Al2O2Se [I4/mmm]; LDA; formation energy from the elements: -2.15 eV/atom
MgZn3SSe3 [Pm], -1% biaxial strain in the (001) plane; LDA; average volume per atom: 21.6 Å3/atom